First-principles data

Formula; Symmetry; System; Theory; Remark; Result
aqueous conversion of [Sr(NH3)(H2O)8]²⁺ (tricapped trigonal prismatic, singlet) to [Sr(NH3)(H2O)6]²⁺ (capped trigonal prismatic, singlet); -; reaction balanced with liquid water; ωB97M-V/SMD//B3LYP-D4 with no outer waters; not checked against measurements; ΔG⦵ at 25 °C -4.2 kJ mol⁻¹
substitutional P at the Mo site 2.4 Å below the Si-terminated (10-11) surface of hexagonal MoSi2; -; structural relaxation displaces phosphorus from the site; RPBE on rescaled rev-vdW-DF2 geometries; "the same calculation in rev-vdW-DF2 missed its lab check on pure metals; metastable, as a structure with a displaced host atom lies lower"; "substitution energy E_sub with PH3 gas minus 3/2 H2 as the P reservoir and solid Mo as the Mo reservoir 3.07 eV; E_seg (vs. equivalent site 4.6 Å deep, negative when this site is preferred) -1.29 eV"
surface reaction SiH2I* → SiH2* + I* on the Si-terminated IrSi(011) surface (axes b < a < c); -; -; r2SCAN+rVV10//rev-vdW-DF2; not checked against measurements; ΔrE for separately adsorbed species -0.23 eV
amorphous Al2O3 surface bearing 7.2 OH groups per nm²; -; reaction O-H* + BuCN → O-(BuCN·H)* (BuCN = pentanenitrile), lateral cell area: 1.11 nm²; rev-vdW-DF2//r2SCAN+rVV10; "r2SCAN+rVV10 missed its lab check on barriers; a higher saddle may lie on the way; one patch of a glass that a learned potential made; the slab has a lower form"; "surface reaction barrier starting from the adsorbed state 1.26 eV; ΔETS (vs. separated reactants) 0.18 eV"
3C-Ag; -; -; PBEsol + Boltzmann transport; -; "phonon contribution to the electrical resistivity at 295 K 1.60 μΩ cm; phonon contribution to the electrical resistivity at 373 K 2.04 μΩ cm; phonon contribution to the electrical resistivity at 673 K 3.72 μΩ cm"
pristine MgO(100) surface; -; reaction Mg* + HCOOH(g) → Mg(HCOO)* + H* (on O) at a top Mg atom (originally bonded to 5 O), lateral cell area of 1.41 nm²; HSE06-D3(BJ)//r2SCAN+rVV10; not checked against measurements; ΔE of ligand uptake -1.66 eV
rhodium silicide RhSi; No. 62; stoichiometric composition; RPBE + transition-state theory with r2SCAN vibrations; "the same calculation in r2SCAN missed its lab check on diffusion in compounds; a lower path may exist"; "diffusion activation energy Q of Si along [100] for net transport, not tracer diffusion, at 300 °C 3.53 eV; log10 D_Si (cm²/s) at 100 °C, ∥ a, net transport, not tracer -48.2; log10 D_Si (cm²/s) at 300 °C, ∥ a, net transport, not tracer -31.6; log10 D_Si (cm²/s) at 400 °C, ∥ a, net transport, not tracer -27.0"
N2OSi2; No. 36; N vacancy (VN), charge -2, spin 1/2, about C1 symmetry, nucleus: N with 3 Si at 1.68 to 1.88 Å, 1.88 Å from the atom with the most spin; HSE06 hybrid DFT; -; p-orbital spin population in the atom's PAW sphere 0.020 electrons
F-covered amorphous HfO2 (6.7 F atoms/nm²); -; reaction Hf* + 4 F* + TMEDA(g) → Hf vacancy + HfF4(TMEDA)(g) (TMEDA = tetramethylethylenediamine) at a top Hf atom (originally bonded to 5 F and 1 O), lateral cell area of 1.19 nm²; ωB97M-V//r2SCAN+rVV10; "not checked against measurements; one patch of a glass that a learned potential made; the surface is metastable, as it has a lower form"; overall reaction energy per atom removed 2.29 eV
second intermediate in the aqueous cleavage of the Si-Si bond of SiH-Si across the dimer of a nine-atom cage cut from Si(100) and capped with H (a cluster model of silicon) by OH⁻; -; "3 further explicit waters, etchant at 1 mol/L, associative path; at this point: with the bond broken and a new group on the center"; ωB97M-V/SMD//B3LYP-D4; -; "IAO charge on the central Si atom 0.67 e; intrinsic atomic orbital (IAO) charge of the departing silicon -0.39 e; Wiberg bond order of the new Si–O bond 0.72"
one rhodium atom on free-standing monolayer 1H-TaS2 with oxygen in place of one sulfur of the upper face; -; as adsorbed, incident from above; rev-vdW-DF2; the same calculation in r2SCAN+rVV10 missed its lab check; signed height from the midplane of the layer, positive above 1.95 Å
bare Cu(111); -; "Mo atom (in C5MoO5; bonded to 5 C, and to 2 Cu of the surface) of the adsorbed product of the step Mo(CO)6 → Mo(CO)5* + CO*, coverage 1.14 per nm²"; r2SCAN ΔSCF on r2SCAN+rVV10 geometries; "its lab check passed, but had no case like this; its calibration, in a metal, may not carry over; the product may have lower forms; less sure for a transition metal in a compound"; Fermi-referenced Mo 3d5/2 XPS binding energy calibrated to a single measured peak 227.96 eV
the gas-phase ion-pair formation e⁻ + InMe2(NEtMe) → InMe2⁻ + NEtMe⁺ (rearranged) + e⁻; -; -; PBE0-D3(BJ)//ωB97X-D3(BJ); not checked against measurements; thermodynamic threshold energy at 0 K 6.63 eV
solid-phase WOCl4; -; chain structure, space group I4, 1 formula unit per primitive cell; rev-vdW-DF2; -; "crystal density 4.046 g cm⁻³; lattice constant a 8.489 Å; lattice constant c 3.891 Å; lowest optical phonon frequency at Γ 81 cm^-1"
nickel silicide Ni2Si; No. 62; substitutional Pt on the Ni site (PtNi), Ni site, Wyckoff 4c, nearest neighbor Si, dNN = 2.29 Å; r2SCAN + defect scattering theory; not checked against measurements; "direction-averaged residual resistivity per atomic percent in the dilute limit 3.22 μΩ cm per at.%; specific residual resistivity along the a axis (dilute limit) 2.51 μΩ cm per at.%; dρ_0,b/dc (c → 0) 3.24 μΩ cm per at.%; out-of-plane (c-axis) residual resistivity per at.%, dilute limit 3.90 μΩ cm per at.%"
In-substitutional Al in freestanding ML InSe; -; -; rev-vdW-DF2; such values missed their lab check; "(2+/+) CTL above the VBM -1.02 eV; (2+/+) CTL below the CBM 2.48 eV; position of the +2/+1 defect transition level relative to E_vac -7.18 eV; (+/0) CTL above the VBM -0.27 eV; (+/0) CTL below the CBM 1.73 eV; position of the +1/0 defect transition level relative to E_vac -6.43 eV"
β-Si3N4(0001) with 6.0 NH2 and 6.0 NH per nm²; -; reaction N-H* + Hf(NMe2)4 → N-Hf(NMe2)3* + HNMe2 (first ligand exchange), 1.50 nm² cell; r2SCAN+rVV10; this method missed its lab check on barriers; "barrier height referenced to the adsorbed state 0.75 eV; relative energy of the transition state (zero = separated reactants) -0.17 eV; reverse barrier from the adsorbed products 0.60 eV; Ea,overall incl. desorption (largest energy increase from any state to a later one) 0.75 eV"
reaction 5/2 [Al(N(CH3)2)3]2(g) + TiI4(g) → TiAl(s) + 4 Al(N(CH3)2)2I(g) + 7/2 HN(CH3)2(g) + 7/2 CH3NCH2(g); -; -; ωB97M-V with measured sublimation enthalpies and rev-vdW-DF2's formation energy of the solid; this method missed its lab check; enthalpy of reaction at 298 K 9.46 eV
diamond cubic Si; -; H–O complex (H_i–O_i), total magnetization (μB): 0 for q = +1, 1 for q = 0; r2SCAN meta-GGA; "one charge is never the lowest (negative U); from an extrapolated curve; such barriers missed their lab check, and real ones can be far lower"; "ΔEb for electron capture, q = +1 (classical, from potential energy curves along the configuration coordinate) 0.10 eV; classical activation energy for hole capture at charge 0, from the CC diagram 0.81 eV"
amorphous InGaZnO4; -; "In atom (with a share of the trapped electrons; neighbours O at 2.04, 2.12, 2.16, 2.29 and 2.52 Å; nearest metal In at 2.85 Å; 4.98 Å from the defect) at interstitial H (charge -1; as a hydroxyl; nearest metals Ga at 2.7 Å, In at 2.8 Å, In at 2.8 Å, Zn at 2.9 Å and In at 2.9 Å)"; r2SCAN meta-GGA; "not checked against measurements; a learned potential made the glass; it may ionize in a larger cell; metals trap two of the electrons, and in HSE06 such forms are almost never as stable as charge +1; without the cell's charged background, about 0.2 eV higher per unit of positive charge; with the core hole its sign may differ"; "In 1s binding energy shift in the initial-state approximation, relative to the In mean in the pristine film -0.19 eV; In 1s binding energy shift in the initial-state approximation, relative to the same atom without the defect -0.19 eV"
holes self-trapped as a peroxide in the +2 charge state in amorphous indium zinc oxide (In:Zn atomic ratio 2:1); -; in the few-Å vicinity of a VBM O atom, initially threefold coordinated (Zn 1.88 Å, Zn 1.90 Å, In 2.05 Å), electron chemical potential at the CBM, w.r.t. the pristine film; HSE06 hybrid DFT; "a learned potential made the glass; not checked against measurements, and a related check on crystals missed; one site in one model"; E_form, charge state +2 2.08 eV
bare Si(001)-2×1 surface with one C atom buried just below the reaction site; -; reaction GeH4(g) → GeH3* + H* (dissociative adsorption) at the two atoms of one dimer (bare Si and bare Si), 2.36 nm² slab cell; RPBE//r2SCAN+rVV10; "r2SCAN+rVV10 missed its lab check on barriers; a barrierless path may exist"; "barrier height referenced to the adsorbed state 0.18 eV; relative energy of the transition state (zero = separated reactants) 0.29 eV; reverse barrier 2.25 eV; energetic span of the reaction path (largest rise from any state to a later one) 0.29 eV"
Ge:Hf0.5Zr0.5O2 in the non-polar Pbcn phase, 37.5% Ge on cation sites; -; fully relaxed, single Ge12Hf10Zr10O64 SQS; r2SCAN meta-GGA; not checked against measurements; "smallest pseudocubic lattice constant 4.825 Å; middle pseudocubic lattice parameter 4.987 Å; longest pseudocubic lattice parameter 5.420 Å"
wurtzite-type Al0.75Sc0.25N(0001) capacitor with N-terminated TaN(111) electrodes at zero bias; -; thickness = 8 cation planes, lower-concentration cation in ordered zigzag chains, misfit strain applied to the rock-salt TaN electrodes, abrupt interfaces and a single domain assumed; LDA on r2SCAN+rVV10 geometries; "the same calculation in r2SCAN+rVV10 missed its lab check; an electrode reconstructed; includes any change in the interface's bonding"; ΔφBn on switching P from pointing toward the electrode to pointing away from it -0.38 eV